When monoclinic Sn<sub>2</sub>GeSiO<sub>8</sub> (space group Pm) is calculated with PBEsol (remark: without LO-TO splitting), the top optical phonon is 836 cm⁻¹.
We ran PET-MAD-S 1.6 (machine-learned potential) on Ti5HfCN5 (space group Cm) (remark: without LO-TO splitting) and found that its top optical phonon is 686 cm⁻¹.
When NaZnAs (space group P4/nmm) (+2.25% biaxial strain in the (001) plane, other dimensions held) is calculated with PBEsol (remark: without LO-TO splitting), the top optical phonon is 222 cm⁻¹.
When orthorhombic SnHfO<sub>4</sub> (space group Cmmm) (fixed SnGeO<sub>4</sub> cell) is calculated with PBE (remark: without LO-TO splitting), the top optical phonon is 904 cm⁻¹.